[TASK on r²SCAN geometries] Zn2SnO4 (P4122) with Ti on 6.25% of the Zn sites (1.5×10²¹ cm⁻³), periodic array of neutral dopants, site beside 6 O, at the undoped r2SCAN lattice, site symmetry 2, no spin-orbit coupling (remark: the same calculation in HSE06 missed its lab check): optical bandgap increase with E_F raised rigidly in the undoped host bands to give the same electron count = 1.284 eV, rigid-band electron optical effective mass of the undoped host at equal carrier density = 0.487 m₀, unscreened free-carrier plasma energy from rigid filling of the undoped host's conduction bands to the same electron concentration = 2.09 eV
[LAK on r²SCAN geometries] CdTe (F-43m) with As on 6.25% of the Te sites (9.0×10²⁰ cm⁻³), periodic array of neutral dopants, at the undoped r2SCAN+rVV10 lattice, no spin-orbit coupling (remark: the same calculation in HSE06 missed its lab check): Burstein–Moss shift of the undoped host at the same hole concentration in the rigid-band approximation = 0.373 eV, Drude effective mass for an equal density of holes in the rigid bands of the undoped host = 0.643 m₀, unscreened plasma frequency ħω_p (rigid-band model of the undoped host, same hole density) = 1.39 eV
[TASK on r²SCAN geometries] Br-doped cubic ZnS (F-43m) with 6.25% of the S sites substituted (1.6×10²¹ cm⁻³), periodic neutral impurities, r2SCAN lattice of the undoped host, spin-orbit coupling neglected (remark: the same calculation in HSE06 missed its lab check; the sampled k-points may miss some valleys): shift of the absorption edge to higher energy in the dopant-free host with the same number of extra electrons in jellium = 1.027 eV, electron optical mass in the jellium-doped pure host at equal carrier density = 0.485 m₀, unscreened ω_p of the jellium-compensated pristine host at equal electron concentration = 2.13 eV
[r²SCAN] GaSb (space group F-43m) doped with 5.5×10²⁰ cm⁻³ Sn occupying 3.12% of the Ga sublattice, neutral dopants in a periodic supercell, lattice constants fixed at the undoped r2SCAN+rVV10 values, without SOC (remark: the same calculation in HSE06 missed its lab check; the sampled k-points may miss some valleys): shift of the absorption edge to higher energy in the dopant-free host with the same number of extra electrons in jellium = 0.587 eV, electron optical mass in the jellium-doped pure host at equal carrier density = 0.170 m₀, unscreened ω_p of the jellium-compensated pristine host at equal electron concentration = 2.11 eV
[LAK on r²SCAN geometries] InSb (space group F-43m) doped with 2.3×10²⁰ cm⁻³ Mg occupying 1.56% of the In sublattice, neutral dopants in a periodic supercell, lattice constants fixed at the undoped r2SCAN+rVV10 values, without SOC (remark: the same calculation in HSE06 missed its lab check): increase in the optical absorption threshold energy = 0.290 eV, hole optical effective mass = 0.378 m₀, unscreened plasma frequency = 0.907 eV
[r²SCAN] InSb (space group F-43m) doped with 4.5×10²⁰ cm⁻³ Sn occupying 3.12% of the Sb sublattice, neutral dopants in a periodic supercell, lattice constants fixed at the undoped r2SCAN+rVV10 values, without SOC (remark: the same calculation in HSE06 missed its lab check): Burstein–Moss shift of the undoped host at the same hole concentration in the rigid-band approximation = 0.404 eV, Drude effective mass for an equal density of holes in the rigid bands of the undoped host = 0.375 m₀, unscreened plasma frequency ħω_p (rigid-band model of the undoped host, same hole density) = 1.29 eV